First-principles data

When C30H36Br2N2O4 in #2 (under 1 GPa) is calculated with HISS, the calculated bandgap is 2.5 eV.
When Al2MnTa in #123 (fixed VMnAl2 cell) is calculated with r²SCAN, the net magnetization is 0.7 μB/atom.
We ran GGA-PBEsol on CrCuIn2S4 in #38 and found that its formation enthalpy is -0.4 eV atom⁻¹.
We ran GAM on NiP2Si in #115 ((001) biaxial strain, ε = -1%) and found that its near-Fermi-level density of states (DOS, window half-width ≈ 0.2 eV) is 0.387 states/eV per atom, its mean magnitude of the group velocity on the Fermi surface is 4.717 10⁵ m/s, its strain energy per atom is 1.551 meV/atom and its half-trace of the in-plane stress tensor (compression negative) is -1.496 GPa.
When Cs2MnBr4 (cesium tetrabromomanganate(II)) in #139 is calculated with r²SCAN (remark: not the ground state), the formation enthalpy is -1.8 eV atom⁻¹.
We ran HSE on Al5As3Se3 in #25 (under 0.5 GPa) (remark: doubtful) and found that its effective mass of electrons is 0.33 m₀.
When C4H7BrINS2 in #9 (uniaxial strain ∥ [100]: -1.5%) is calculated with r2SCAN+D3(BJ), the effective mass of electrons is 5.94 m₀.
When Nb3S6Se2Ti in #166 is calculated with PET-OMAD-S (machine-learned potential), the B_0 is 59 GPa.
We ran r²SCAN on TiNb2 in Cmcm (+2% biaxial strain in the (100) plane, other dimensions held) and found that its near-Fermi-level density of states (DOS, window half-width ≈ 0.2 eV) is 1.489 states/eV per atom, its strain energy per atom is 13.56 meV/atom and its half-trace of the in-plane stress tensor (compression negative) is 5.842 GPa.
When Ni2Si6Ti in #71 (+2% biaxial strain in (010), no Poisson relaxation) is calculated with r²SCAN, the near-Fermi-level density of states (DOS, window half-width ≈ 0.2 eV) is 0.448 states/eV per atom, the strain energy per atom is 9.469 meV/atom and the half-trace of the in-plane stress tensor (compression negative) is 5.199 GPa.
When HgMg4Se2Te3 in #160 (uniaxial strain ∥ [11-20]: -0.8%) is calculated with r²SCAN, the volume is 31 Å³ per atom.
We ran r²SCAN on Co2MgSi2Zn3 in #156 and found that its D_calc is 6.074 g/cc, its average nearest-neighbor distance is 2.417 Å, its a is 3.899 Å, its lattice parameter c is 8.192 Å and its avg. NN distance at the Co site (11 neighbors) is 2.551 Å.